B1 SrTe, +2.4% (111) biaxial strain / DFT-LDA / average volume per atom 35.6 A^3/atom